Simulation summary

We ran hybrid DFT (HSE06) on spinel mercury chromite and found that its calculated direct band gap is 3.13 eV and its volumetric mass density is 7.52 g/cm3. When HgCr2O4 (Fd-3m) is measured, the density is 7540 kg/m³ (cubic F).
We ran r2SCAN+U on BaNiO2 (Fdd2, No. 43) and found that its calculated direct band gap is 2.71 eV.
We ran hybrid DFT (HSE06) on beta-KBiP2Se6 and found that its calculated direct band gap is 2.64 eV.
We ran r2SCAN+rVV10 on Cr$_2$MgTe$_4$ (Fd$\bar{3}$m) and found that its calculated direct band gap is 0.94 eV.
When Ba$_2$CaMg$_3$P$_4$ (P4$_2$/mcm) is calculated with hybrid DFT (HSE06), the calculated direct band gap is 1.72 eV.
We ran hybrid DFT (HSE06) on CoSSbSe$_2$ (Pnma) and found that its calculated direct band gap is 1.31 eV.
We ran HSE06+D3 on gamma-tin difluoride (P4$_1$2$_1$2) and found that its calculated direct band gap is 4.91 eV, its volumetric mass density is 4.81 g/cm3 and its energy above the convex hull of competing phases is -13 meV per atom. Measurements on SnF2 (C2/c) find a density of 4.85 g/cm³ (293 K).
When lutetium oxide chloride (LuOCl) (P4/nmm) is calculated with hybrid DFT (HSE06), the calculated direct band gap is 6.52 eV.
When BrI$_2$OP (C2/m) is calculated with hybrid DFT (HSE06), the calculated direct band gap is 3.29 eV.
We ran DFT (PBE) on CsS$_3$Ta (P6$_3$mc) and found that its calculated direct band gap is 0.53 eV.
We ran r2SCAN+rVV10 on RbLiHg2Br6 (P1) and found that its calculated direct band gap is 2.50 eV.
We ran hybrid DFT (HSE06) on BaGeRa (Pnma) and found that its calculated direct band gap is 0.40 eV and its volumetric mass density is 5.82 g/cm3.